Simulation summary

Task: estimate the HSE result for AgCaTeF (P4/nmm, No. 129) (+1% strain along [001], no Poisson relaxation).
Answer: electron band mass 0.24 m0

Q: What does LDA give for CS2 (R-3c) (at 1 GPa)?
A: The electron band mass is 1.45 m0.

Task: estimate the r²SCAN+D3(BJ) result for CH4N2Se (P21212, No. 18) (at p = 2 GPa).
Answer: electron band mass 1.14 m0

Q: What does LDA+U give for Ba2CdZnO2S2 (P3m1)?
A: The electron band mass is 0.26 m0.

Q: What does r²SCAN+D3(BJ) give for C12H14N4O6Zn (P-1, No. 2) (at p = 1 GPa)?
A: The electron band mass is 1.64 m0.

Q: What does SCAN give for lanthanum yttrium indium telluride (La2YIn3Te6) (C2/m, No. 12) (remark: doubtful)?
A: The electron band mass is 0.64 m0.

Task: estimate the rev-vdW-DF2 result for CuSbSeTe (R-3m, No. 166).
Answer: electron band mass 0.12 m0

Q: What does r²SCAN+rVV10 give for ScHOSe (Cmc21, No. 36) (remark: doubtful)?
A: The electron band mass is 1.83 m0.

Task: estimate the GGA-PBEsol result for cadmium beryllium sulfide (Cd4BeS5) (I-4m2, No. 119).
Answer: electron band mass 0.16 m0

Task: estimate the GGA-PBEsol result for CdLi2GeTe4 (I-42m, No. 121).
Answer: electron band mass 0.21 m0

Task: estimate the r²SCAN+D3(BJ) result for magnesium scandium tin oxide (MgSc2SnO6) (P-3m1, No. 164).
Answer: electron band mass 0.59 m0

Task: estimate the GGA-PBEsol result for lead tin mercury sulfide (Pb2Sn2HgS5) (Cm, No. 8).
Answer: electron band mass 0.25 m0

Task: estimate the LDA result for C12H12S4 (P21/c).
Answer: electron band mass 4.01 m0

Q: What does TASK give for palladium mercury fluoride (PdHgF6) (R-3, No. 148)?
A: The electron band mass is 2.90 m0.

Q: What does SG4 give for wolframite-type TaGaO4 (+2% biaxial strain parallel to (001))?
A: The electron band mass is 0.90 m0.

Q: What does GGA-PBEsol give for chalcopyrite MgSiN2?
A: The electron band mass is 0.42 m0.

Task: estimate the LDA result for SrGe2I6 (C2/m, No. 12) ((001) in-plane biaxial strain of +2%, no out-of-plane cell relaxation).
Answer: electron band mass 0.45 m0

Q: What does rev-vdW-DF2 give for gallium aluminum selenide (GaAlSe3) (Cmc21, No. 36) (remark: doubtful)?
A: The electron band mass is 0.13 m0.

Q: What does HSE give for α-PbO (P4/nmm, No. 129) (-2% uniaxial strain parallel to [100])?
A: The electron band mass is 0.32 m0.

Task: estimate the non-SCC DFTB+LJ (tight binding) result for C9H5N (P-1, No. 2) (at p = 3 GPa) (remark: doubtful).
Answer: electron band mass 8.28 m0

Task: estimate the GGA-PBEsol result for Be4MgSSe4 (R3m, No. 160).
Answer: electron band mass 0.37 m0

Task: estimate the r²SCAN result for Al8N7As (Fmm2, No. 42).
Answer: electron band mass 0.31 m0

Task: estimate the GGA-PBEsol result for BaYSe2H (P4/mmm).
Answer: electron band mass 0.39 m0

Task: estimate the rSCAN result for LiBSe2 (I-42d, No. 122) (-1% uniaxial strain parallel to [001]).
Answer: electron band mass 0.41 m0